DFT results

| formula | space group | theory | remark | ΔHf [eV/atom] |
|---|---|---|---|---|
| tetragonal In4PAsSb2 | No. 111 | SG4 | - | -0.05 |
| InAlTe2 | I4/mcm | LDA | doubtful: it includes the strain energy of another functional's geometry | -0.34 |
| orthorhombic ordered Hg0.5Zn0.5Se | No. 26 | r2SCAN | - | -0.53 |
| CdZn3Te4 | P-4m2 | MACE-MPA-0 (machine-learned potential) | - | -0.49 |
| rhombohedral SnZn3 | No. 166 | r2SCAN | - | 0.20 |
| orthorhombic Mo3NbCN | No. 44 | SevenNet-0 (machine-learned potential) | - | -0.44 |
| trigonal Al3RhTi2 | No. 156 | vdW-DF-C09 | - | -0.31 |
| Pt2AgCu5 | P4/mmm | LDA | doubtful: it includes the strain energy of another functional's geometry | -0.06 |